Relaxed structures from a DFT study of these cases:
- an O vacancy with added H near the interface of SiO2 on Si(001)
- an O vacancy near the interface of SiO2 on Si(001)

They can include metastable forms and reference structures, such as a clean host or a free molecule. Learned potentials proposed many of the starting structures, and made any amorphous part.

A periodic cell (H7O85Si166, net moment 1 μB), relaxed in r2SCAN:
258
Lattice="12.1738 0 0 0 12.1738 0 -0.3008 0.1299 29.8115" pbc="T T T"
O 5.977 6.067 0.099
Si 9.358 11.252 0.112
O 3.818 1.392 0.204
Si 2.461 8.951 0.4
Si 2.268 0.929 0.534
O 10.424 10.095 0.473
Si 4.486 5.554 0.633
Si 11.723 7.681 0.619
Si 7.117 10.564 0.63
Si 5.294 1.929 0.694
Si 11.915 3.909 0.727
Si 7.464 6.609 0.673
Si 9.568 3.288 0.891
O 9.881 0.31 1.006
Si 2.328 10.985 1.674
Si 3.522 7.342 1.819
Si 6.12 0.084 1.918
Si 1.123 2.436 1.946
Si 7.21 8.585 1.929
Si 10.913 9.433 1.916
Si 8.42 4.964 2.037
Si 12.105 5.872 1.971
Si 4.824 3.74 2.068
Si 9.668 1.397 2.215
Si 4.181 11.561 3.139
Si 5.332 8.007 3.237
Si 0.522 10.416 3.158
Si 2.925 3.14 3.313
Si 1.769 6.641 3.252
Si 9.047 9.091 3.325
Si 7.812 0.689 3.429
Si 11.59 1.781 3.444
Si 6.648 4.282 3.408
Si 10.258 5.555 3.383
Si 1.133 8.549 4.537
Si 3.555 1.219 4.557
Si 6.001 6.178 4.639
Si 4.76 9.804 4.623
Si 10.889 3.678 4.689
Si 2.373 4.919 4.718
Si 8.45 10.96 4.663
Si -0.039 12.108 4.717
Si 7.214 2.48 4.784
Si 9.663 7.343 4.756
Si 1.791 0.606 6.012
Si 5.342 1.831 6.015
Si 0.533 4.303 6.044
Si 4.212 5.527 6.036
Si 11.533 7.969 6.016
Si 2.939 9.154 5.968
Si 6.604 10.366 6.005
Si 10.271 11.553 6.039
Si 9.077 3.07 6.072
Si 7.812 6.734 6.055
Si 9.681 1.224 7.39
Si 1.158 2.45 7.364
Si 4.79 3.673 7.376
Si 8.443 4.9 7.407
Si -0.06 6.132 7.388
Si 3.578 7.353 7.375
Si 7.216 8.559 7.404
Si 10.891 9.754 7.414
Si 2.37 10.964 7.376
Si 5.997 12.192 7.373
Si 7.836 0.632 8.727
Si 11.508 1.849 8.735
Si 2.974 3.071 8.737
Si 10.285 5.515 8.744
Si 1.767 6.72 8.746
Si 4.186 11.571 8.743
Si 6.617 4.265 8.751
Si 5.401 7.938 8.763
Si 9.054 9.144 8.767
Si 0.544 10.391 8.752
Si -0.06 0.05 10.114
Si 3.582 1.241 10.094
Si 7.249 2.449 10.109
Si 10.91 3.68 10.098
Si 2.388 4.889 10.108
Si 6.003 6.087 10.12
Si 9.653 7.302 10.125
Si 1.141 8.547 10.087
Si 4.803 9.768 10.113
Si 8.45 10.996 10.1
Si 11.494 7.927 11.447
Si 2.968 9.137 11.437
Si 1.763 0.654 11.479
Si 5.416 1.835 11.451
Si 9.079 3.085 11.462
Si 0.581 4.257 11.463
Si 4.192 5.482 11.51
Si 7.831 6.673 11.494
Si 6.628 10.395 11.465
Si 10.275 11.626 11.456
Si 9.7 1.29 12.837
Si -0.019 6.092 12.781
Si 3.568 7.342 12.833
Si 7.214 8.542 12.779
Si 10.851 9.768 12.764
Si 2.355 10.959 12.77
Si 6.025 12.219 12.847
Si 1.197 2.467 12.897
Si 4.826 3.627 12.851
Si 8.455 4.853 12.896
Si 10.363 5.506 14.148
Si 9.011 9.197 14.117
Si 0.519 10.324 14.088
Si 4.161 11.548 14.14
Si 7.862 0.733 14.196
Si 11.514 1.89 14.238
Si 1.763 6.684 14.2
Si 5.408 7.963 14.158
Si 3.065 2.996 14.284
Si 6.603 4.215 14.277
Si 9.747 7.388 15.403
Si 6.015 6.152 15.493
Si 1.081 8.514 15.511
Si 4.809 9.767 15.54
Si 8.4 11.042 15.477
Si -0.091 12.13 15.456
Si 3.6 1.091 15.646
Si 10.946 3.744 15.62
Si 2.536 4.903 15.565
Si 7.181 2.4 15.768
Si 7.983 6.607 16.653
Si 2.862 9.302 16.778
Si 6.453 10.916 16.802
Si 10.323 11.344 16.779
Si 1.797 12.23 16.832
Si 8.93 3.584 16.894
Si 0.731 4.315 16.887
Si 11.313 8.366 16.854
Si 5.553 1.048 17.012
Si 4.329 5.556 17
O 8.373 5.104 17.18
O 10.79 9.861 17.304
O 2.358 10.766 17.285
H 4.8 4.314 17.685
O 0.552 5.667 17.808
O 7.87 7.658 17.896
O 1.077 3.144 17.98
H 10.083 12.212 17.963
H 11.456 7.694 18.145
O 3.085 8.391 18.13
O 6.866 10.157 18.214
O 1.324 0.614 18.292
O 9.284 3.121 18.424
Si 4.141 7.266 18.646
Si 7.023 8.662 18.829
Si 1.581 2.02 19.024
O 5.54 8.037 18.964
Si 4.612 1.344 19.215
O 10.562 5.405 19.219
O 3.184 2.166 19.276
Si 0.02 5.54 19.354
Si 9.649 4.131 19.648
O 4.346 12.01 19.817
O 3.685 6.67 20.097
O 5.63 2.132 20.203
O 0.518 6.842 20.175
O 7.823 8.776 20.228
O 0.715 2.011 20.395
O 8.335 4.698 20.361
O 10.548 3.268 20.639
H 2.102 11.073 20.568
O 6.023 5.724 20.808
Si 3.443 11.416 21.046
O 8.009 1.443 21.091
O 8.698 11.111 21.131
O 10.619 0.762 21.209
Si 11.502 2.132 21.219
Si 4.644 6.357 21.374
Si 6.567 2.033 21.52
Si 7.247 4.95 21.508
Si 8.063 9.684 21.547
H 2.165 8.76 21.552
Si 9.102 0.396 21.672
O 4.082 10.072 21.69
Si 0.571 7.166 21.761
O 6.759 3.525 22.113
O 11.316 7.845 22.076
O 3.343 0.371 22.2
O 5.016 7.7 22.185
O 1.833 8.089 22.153
O 3.949 5.238 22.304
O 6.624 9.864 22.25
O 0.705 5.795 22.624
O 9.074 9.029 22.609
Si 5.166 9.256 22.573
O 5.854 1.104 22.653
O 11.801 2.625 22.735
O 7.78 5.866 22.738
Si 4.324 1.156 23.213
O 3.854 2.693 23.179
O 9.94 4.55 23.165
O 8.991 0.493 23.287
Si 10.34 8.292 23.266
Si 3.821 4.247 23.57
Si 10.979 3.502 23.828
Si 8.952 5.648 23.834
Si 1.019 5.358 24.149
O 9.771 7.016 24.094
O 4.954 9.437 24.177
O 2.393 4.537 24.251
O 11.216 9.211 24.278
O 11.274 0.232 24.476
Si 9.821 0.925 24.596
O 4.225 0.456 24.678
O 10.071 2.515 24.728
O -0.138 4.359 24.7
O 4.994 4.521 24.661
O 1.091 6.694 25.037
O 1.672 11.997 24.975
O 4.79 7.063 25.113
O 8.371 5.114 25.237
Si 5.414 8.517 25.436
O 7.041 8.512 25.598
Si 0.198 12.174 25.625
Si 3.068 0.114 25.761
Si 4.92 5.629 25.839
O 9.036 0.453 25.904
Si 11.144 9.412 25.89
O 9.555 9.444 26.166
O 11.903 10.783 26.35
Si 1.092 7.399 26.487
O 2.239 8.543 26.496
O 0.297 1.347 26.564
Si 8.027 9.277 26.643
O 2.895 1.414 26.721
Si 7.736 5.083 26.717
O 6.261 5.74 26.723
O 11.843 8.162 26.667
O 3.3 11.022 26.734
O 3.649 5.276 26.751
O 7.411 10.766 26.829
O 4.8 8.982 26.864
O 7.458 3.562 27.175
Si 3.308 9.491 27.249
Si 8.249 12.102 27.19
Si 1.546 1.948 27.452
O 1.735 3.569 27.609
O 1.367 6.229 27.596
O 8.716 5.897 27.726
O 7.249 1.048 27.765
Si 2.46 5.026 27.806
O 8.106 8.473 28.043
Si 7.279 2.533 28.4
O 9.304 11.73 28.357
Si 8.72 7.154 28.783
O 3.016 9.385 28.84
O 1.269 1.224 28.878
H -0.162 4.275 29.129
O 5.889 2.637 29.241
H 6.028 10.479 29.199
O 8.56 2.806 29.341
O 3.156 5.164 29.266
O 10.253 7.435 29.307
O 0.665 8.46 29.805

A periodic cell (H7O85Si166, charge -1), relaxed in r2SCAN:
258
Lattice="12.1738 0 0 0 12.1738 0 -0.3008 0.1299 29.8115" pbc="T T T"
O 0.969 8.324 -0.002
O 5.974 6.07 0.098
Si 9.363 11.255 0.101
O 3.821 1.386 0.207
Si 2.466 8.948 0.39
Si 2.269 0.925 0.535
O 10.424 10.099 0.476
Si 4.479 5.557 0.626
Si 11.728 7.681 0.63
Si 7.12 10.565 0.624
Si 5.299 1.923 0.694
Si 11.915 3.91 0.732
Si 7.462 6.615 0.67
Si 9.566 3.287 0.894
O 9.875 0.314 1.002
Si 2.329 10.98 1.674
Si 3.521 7.342 1.821
Si 6.12 0.078 1.923
Si 1.121 2.431 1.948
Si 7.207 8.587 1.931
Si 10.911 9.436 1.921
Si 8.416 4.965 2.036
Si 12.103 5.871 1.982
Si 4.821 3.739 2.06
Si 9.664 1.395 2.217
Si 4.178 11.556 3.146
Si 5.329 8.007 3.241
Si 0.521 10.414 3.164
Si 2.924 3.136 3.315
Si 1.768 6.639 3.259
Si 9.044 9.09 3.331
Si 7.809 0.685 3.435
Si 11.586 1.777 3.448
Si 6.642 4.282 3.408
Si 10.251 5.551 3.389
Si 1.127 8.545 4.547
Si 3.548 1.215 4.565
Si 5.994 6.175 4.646
Si 4.753 9.799 4.633
Si 10.88 3.672 4.696
Si 2.367 4.913 4.724
Si 8.443 10.957 4.673
Si -0.046 12.105 4.725
Si 7.204 2.478 4.789
Si 9.654 7.34 4.763
Si 1.782 0.602 6.023
Si 5.334 1.828 6.026
Si 4.203 5.522 6.045
Si 11.524 7.964 6.026
Si 2.931 9.149 5.981
Si 6.595 10.362 6.018
Si 9.066 3.065 6.081
Si 0.524 4.297 6.053
Si 7.803 6.729 6.066
Si 10.263 11.55 6.052
Si 9.668 1.222 7.405
Si 1.145 2.445 7.378
Si 4.777 3.668 7.39
Si 8.431 4.894 7.42
Si -0.074 6.125 7.399
Si 3.565 7.343 7.389
Si 7.206 8.553 7.418
Si 10.879 9.749 7.426
Si 2.357 10.959 7.391
Si 5.984 12.187 7.387
Si 7.821 0.628 8.745
Si 11.494 1.846 8.754
Si 2.96 3.066 8.753
Si 6.603 4.259 8.767
Si 10.27 5.509 8.761
Si 1.751 6.71 8.762
Si 5.388 7.929 8.776
Si 9.044 9.137 8.784
Si 0.529 10.384 8.769
Si 4.171 11.566 8.761
Si 3.563 1.236 10.115
Si 7.229 2.444 10.13
Si 10.895 3.677 10.122
Si 2.365 4.879 10.131
Si 5.987 6.081 10.14
Si 9.636 7.293 10.146
Si 1.119 8.535 10.104
Si 4.786 9.756 10.127
Si 8.439 10.991 10.116
Si -0.076 12.216 10.133
Si 1.741 0.655 11.503
Si 5.393 1.833 11.478
Si 9.06 3.079 11.483
Si 0.56 4.252 11.501
Si 4.169 5.481 11.527
Si 7.813 6.665 11.52
Si 11.477 7.907 11.473
Si 2.946 9.128 11.45
Si 6.614 10.381 11.475
Si 10.261 11.614 11.481
Si -0.038 6.082 12.832
Si 7.194 8.536 12.806
Si 10.831 9.747 12.787
Si 2.329 10.951 12.779
Si 9.69 1.286 12.858
Si 1.163 2.457 12.941
Si 4.787 3.63 12.875
Si 8.441 4.844 12.924
Si 3.53 7.335 12.855
Si 6.012 12.203 12.855
Si 9.003 9.15 14.15
Si 0.505 10.298 14.105
Si 4.141 11.541 14.139
Si 7.854 0.706 14.202
Si 10.345 5.475 14.2
Si 5.367 7.973 14.169
Si 11.48 1.88 14.299
Si 3.024 3.022 14.325
Si 6.572 4.215 14.287
Si 1.743 6.691 14.258
Si 5.985 6.166 15.493
Si 9.779 7.367 15.457
Si 8.406 11.015 15.488
Si -0.129 12.083 15.473
Si 3.581 1.092 15.629
Si 2.457 4.901 15.65
Si 1.027 8.518 15.564
Si 4.762 9.773 15.564
Si 10.925 3.729 15.71
Si 7.151 2.376 15.751
Si 7.964 6.587 16.649
Si 1.767 0.1 16.813
Si 2.803 9.348 16.826
Si 6.442 10.913 16.784
Si 10.316 11.257 16.839
Si 8.865 3.546 16.913
Si 5.535 1.04 16.994
Si 0.632 4.476 17.05
Si 4.3 5.578 17.006
Si 11.335 8.265 17.019
O 8.226 5.044 17.138
O 2.316 10.823 17.349
O 10.748 9.78 17.404
O 0.4 5.945 17.647
H 4.793 4.36 17.719
O 7.854 7.631 17.904
H 10.071 12.158 17.997
O 1.265 0.825 18.18
O 3.064 8.435 18.177
O 6.881 10.163 18.192
O 1.037 3.432 18.251
O 9.152 3.072 18.456
Si 4.136 7.3 18.642
O 10.476 5.328 18.751
Si 11.48 6.676 18.825
Si 7.028 8.671 18.814
O 5.535 8.073 18.946
Si 1.586 2.146 19.044
Si 4.609 1.368 19.192
O 3.203 2.216 19.234
Si 9.713 4.173 19.534
H 10.498 7.512 19.628
O 4.335 12.042 19.799
O 0.45 6.557 20.047
O 3.737 6.709 20.123
O 5.624 2.156 20.186
O 7.808 8.814 20.22
O 8.496 4.757 20.419
O 0.802 1.979 20.455
O 10.754 3.413 20.484
H 2.147 11.021 20.594
O 6.118 5.758 20.765
O 8.005 1.45 21.046
Si 3.48 11.407 21.045
O 10.605 0.867 21.12
H 2.432 8.086 21.079
O 8.745 11.134 21.14
Si 11.54 2.204 21.162
Si 4.742 6.37 21.363
Si 6.578 2.057 21.486
Si 7.333 4.975 21.486
Si 8.135 9.69 21.536
Si 9.125 0.443 21.633
Si 0.584 7.003 21.575
O 4.234 10.116 21.669
O 1.794 8.064 21.797
O 6.802 3.551 22.063
O 11.401 7.693 22.11
O 3.374 0.365 22.203
O 5.09 7.713 22.186
O 4.069 5.24 22.297
O 6.743 9.841 22.342
O 0.824 5.691 22.527
O 9.202 9.006 22.516
O 5.885 1.131 22.638
Si 5.254 9.27 22.58
O 11.774 2.642 22.705
O 7.791 5.875 22.762
Si 4.356 1.161 23.201
O 3.889 2.701 23.177
O 9.96 4.571 23.184
Si 10.42 8.246 23.228
O 9.041 0.574 23.251
Si 3.898 4.255 23.561
Si 11.014 3.527 23.824
Si 8.971 5.667 23.848
Si 1.09 5.357 24.076
O 9.776 7.039 24.115
O 11.264 9.202 24.239
O 4.982 9.433 24.183
O 2.482 4.575 24.255
O 11.302 0.238 24.46
Si 9.862 0.958 24.579
O 4.261 0.467 24.674
O -0.064 4.367 24.663
O 5.066 4.511 24.667
O 10.136 2.541 24.76
O 1.124 6.716 24.946
O 1.705 12 24.959
O 4.81 7.053 25.122
O 8.4 5.12 25.255
Si 5.438 8.509 25.436
O 7.066 8.501 25.597
Si 0.228 12.166 25.602
Si 3.1 12.284 25.746
Si 4.961 5.619 25.842
Si 11.179 9.399 25.846
O 9.065 0.462 25.878
O 9.591 9.436 26.139
O -0.239 10.769 26.318
Si 1.124 7.386 26.413
O 2.271 8.531 26.46
O 0.323 1.33 26.556
O 11.877 8.147 26.623
Si 8.065 9.272 26.622
O 2.921 1.398 26.726
Si 7.761 5.084 26.727
O 6.293 5.755 26.738
O 3.325 11.011 26.716
O 3.702 5.235 26.76
O 7.452 10.763 26.806
O 4.823 8.973 26.868
O 7.466 3.563 27.18
Si 3.326 9.481 27.231
Si 8.282 12.105 27.165
Si 1.567 1.933 27.447
O 1.394 6.207 27.515
O 1.757 3.553 27.607
O 7.274 1.044 27.745
O 8.739 5.885 27.749
Si 2.482 5.014 27.781
O 8.142 8.476 28.029
O 9.324 11.735 28.348
Si 7.29 2.523 28.395
Si 8.731 7.157 28.786
O 3.009 9.377 28.821
O 1.279 1.216 28.876
H -0.158 4.278 29.134
O 5.897 2.613 29.236
H 6.028 10.479 29.195
O 8.565 2.799 29.344
O 3.143 5.184 29.257
O 10.261 7.434 29.318

A periodic cell (H7O85Si166, net moment 1 μB), relaxed in r2SCAN:
258
Lattice="12.1738 0 0 0 12.1738 0 -0.3008 0.1299 29.8115" pbc="T T T"
O 0.977 8.334 -0.002
O 5.985 6.073 0.102
Si 9.37 11.254 0.107
O 3.817 1.395 0.21
Si 2.473 8.954 0.403
Si 2.267 0.93 0.537
O 10.426 10.091 0.471
Si 4.5 5.553 0.644
Si 11.74 7.681 0.629
Si 7.125 10.572 0.624
Si 5.296 1.926 0.698
Si 11.916 3.914 0.725
Si 7.473 6.623 0.671
Si 9.569 3.288 0.886
O 9.892 0.307 1.009
Si 2.33 10.988 1.677
Si 3.529 7.344 1.821
Si 6.121 0.084 1.92
Si 1.123 2.442 1.944
Si 7.213 8.596 1.928
Si 10.916 9.436 1.918
Si 8.425 4.97 2.031
Si 12.113 5.872 1.979
Si 4.835 3.739 2.075
Si 9.671 1.4 2.212
Si 4.18 11.566 3.142
Si 5.335 8.017 3.236
Si 0.521 10.424 3.159
Si 2.926 3.148 3.312
Si 1.774 6.647 3.256
Si 9.049 9.1 3.326
Si 7.813 0.696 3.427
Si 11.589 1.791 3.443
Si 6.656 4.291 3.41
Si 10.258 5.562 3.382
Si 1.13 8.557 4.539
Si 3.551 1.227 4.556
Si 6.002 6.188 4.637
Si 4.757 9.81 4.625
Si 10.885 3.686 4.689
Si 2.372 4.925 4.719
Si 8.448 10.969 4.664
Si -0.045 12.118 4.716
Si 7.214 2.487 4.784
Si 9.66 7.35 4.755
Si 1.783 0.619 6.01
Si 5.338 1.843 6.012
Si 0.528 4.315 6.044
Si 4.21 5.54 6.032
Si 11.528 7.98 6.017
Si 2.933 9.165 5.969
Si 6.599 10.377 6.005
Si 10.264 11.566 6.042
Si 9.073 3.08 6.073
Si 7.809 6.745 6.056
Si 9.671 1.238 7.394
Si 1.149 2.463 7.364
Si 4.785 3.688 7.371
Si 8.436 4.909 7.407
Si -0.069 6.143 7.389
Si 3.57 7.362 7.373
Si 7.21 8.57 7.404
Si 10.882 9.766 7.415
Si 2.357 10.978 7.373
Si 5.987 12.203 7.37
Si 7.82 0.646 8.728
Si 11.497 1.866 8.736
Si 2.967 3.093 8.729
Si 6.608 4.277 8.749
Si 10.273 5.529 8.746
Si 1.756 6.734 8.746
Si 4.169 11.59 8.737
Si 5.391 7.95 8.759
Si 9.045 9.157 8.769
Si 0.532 10.407 8.754
Si -0.072 0.068 10.114
Si 3.571 1.267 10.086
Si 7.227 2.462 10.112
Si 10.897 3.697 10.103
Si 2.374 4.903 10.109
Si 5.992 6.1 10.117
Si 9.636 7.315 10.129
Si 1.126 8.56 10.086
Si 4.781 9.783 10.099
Si 8.437 11.012 10.098
Si 11.479 7.937 11.447
Si 2.951 9.155 11.432
Si 6.599 10.416 11.446
Si 1.753 0.693 11.468
Si 5.391 1.858 11.463
Si 9.059 3.097 11.459
Si 0.567 4.275 11.471
Si 4.179 5.5 11.506
Si 7.81 6.69 11.499
Si 10.262 11.643 11.456
Si 2.351 10.999 12.739
Si 6.01 0.058 12.841
Si 9.686 1.308 12.839
Si -0.034 6.108 12.791
Si 3.549 7.357 12.828
Si 7.166 8.569 12.765
Si 10.835 9.778 12.758
Si 1.175 2.488 12.912
Si 4.789 3.654 12.865
Si 8.43 4.859 12.895
Si 0.519 10.364 14.047
Si 10.346 5.488 14.142
Si 8.97 9.215 14.084
Si 4.143 11.572 14.13
Si 7.848 0.742 14.19
Si 1.757 6.7 14.206
Si 5.369 7.996 14.165
Si 11.492 1.904 14.256
Si 3.025 3.039 14.318
Si 6.573 4.234 14.28
Si 9.686 7.383 15.333
Si -0.11 12.128 15.448
Si 5.975 6.179 15.49
Si 1.112 8.578 15.456
Si 8.389 11.049 15.473
Si 3.587 1.114 15.632
Si 2.473 4.936 15.633
Si 4.769 9.803 15.555
Si 10.924 3.749 15.659
Si 7.152 2.405 15.754
Si 7.949 6.609 16.639
Si 11.306 8.371 16.648
Si 1.773 0.118 16.814
Si 2.828 9.371 16.83
Si 6.438 10.94 16.79
Si 10.318 11.31 16.783
Si 8.885 3.578 16.893
Si 5.535 1.067 17.007
Si 0.641 4.444 16.992
Si 4.303 5.59 17.019
O 8.293 5.09 17.148
O 10.778 9.802 17.282
O 2.304 10.832 17.352
H 4.783 4.356 17.713
O 0.32 5.897 17.685
O 7.862 7.666 17.881
H 10.091 12.15 17.988
O 1.258 0.836 18.182
O 1.027 3.439 18.229
O 3.068 8.432 18.17
O 6.86 10.176 18.197
O 9.227 3.111 18.429
Si 4.142 7.304 18.665
Si 7.029 8.685 18.812
Si 1.575 2.156 19.047
O 10.319 5.491 19.048
Si 11.664 6.379 19
H 11.282 7.798 18.997
O 5.547 8.061 18.972
Si 4.593 1.379 19.206
O 3.189 2.239 19.239
Si 9.637 4.144 19.618
O 4.3 12.053 19.797
O 3.708 6.72 20.145
O 5.614 2.151 20.205
O 7.846 8.809 20.198
O 0.464 6.152 20.266
O 0.777 2.006 20.451
O 10.732 3.416 20.519
O 8.35 4.597 20.451
H 2.148 10.971 20.601
O 6.037 5.698 20.832
O 10.59 0.872 21.144
O 7.998 1.477 21.08
H 2.42 7.862 21.104
O 8.708 11.148 21.103
Si 3.47 11.396 21.052
Si 11.529 2.205 21.195
Si 4.68 6.354 21.417
Si 6.545 2.022 21.522
Si 8.149 9.689 21.523
Si 9.105 0.437 21.642
Si 7.241 4.905 21.557
Si 0.573 6.838 21.723
O 4.267 10.13 21.672
O 1.746 7.946 21.788
O 11.355 7.569 22.089
O 3.331 0.354 22.207
O 6.709 3.499 22.166
O 5.051 7.707 22.207
O 6.768 9.778 22.346
O 3.963 5.258 22.366
O 9.27 9.037 22.464
O 5.857 1.043 22.626
Si 5.259 9.262 22.593
O 11.773 2.65 22.733
O 0.801 5.593 22.72
O 7.774 5.829 22.776
Si 4.335 1.127 23.207
O 3.921 2.683 23.168
O 9.995 4.597 23.221
Si 10.42 8.217 23.221
O 9.015 0.501 23.259
Si 3.876 4.221 23.611
Si 10.993 3.501 23.869
Si 8.955 5.656 23.871
O 9.713 7.058 24.114
O 11.313 9.13 24.225
O 4.989 9.438 24.19
Si 1.083 5.24 24.257
O 2.466 4.438 24.363
O 11.289 0.24 24.46
Si 9.83 0.92 24.582
O 4.245 0.446 24.68
O 10.053 2.512 24.73
O 5.051 4.512 24.695
O -0.097 4.264 24.799
O 1.693 12.001 24.954
O 1.141 6.617 25.082
O 4.811 7.055 25.128
O 8.388 5.109 25.272
Si 5.439 8.51 25.446
O 7.066 8.491 25.595
Si 0.217 12.162 25.602
Si 11.188 9.374 25.833
Si 3.082 12.275 25.755
O 9.049 0.433 25.886
Si 4.949 5.628 25.868
O 9.592 9.431 26.081
O -0.24 10.751 26.294
Si 1.119 7.368 26.51
O 2.263 8.513 26.507
O 0.312 1.323 26.561
O 11.866 8.135 26.649
Si 8.079 9.26 26.61
O 2.909 1.395 26.725
Si 7.749 5.072 26.747
O 3.301 11.002 26.721
O 3.675 5.278 26.78
O 6.284 5.753 26.759
O 7.453 10.742 26.818
O 4.822 8.979 26.873
O 7.45 3.549 27.18
Si 8.272 12.089 27.181
Si 3.326 9.478 27.252
Si 1.558 1.933 27.451
O 1.756 3.554 27.61
O 1.387 6.215 27.639
O 7.264 1.03 27.755
Si 2.482 5.009 27.827
O 8.738 5.863 27.764
O 8.182 8.463 28.009
Si 7.283 2.512 28.399
O 9.326 11.732 28.353
Si 8.747 7.148 28.788
O 3.028 9.387 28.842
O 1.273 1.216 28.879
H -0.157 4.284 29.127
O 5.892 2.614 29.239
H 6.037 10.485 29.192
O 8.562 2.794 29.34
O 3.173 5.136 29.288
O 10.277 7.421 29.317
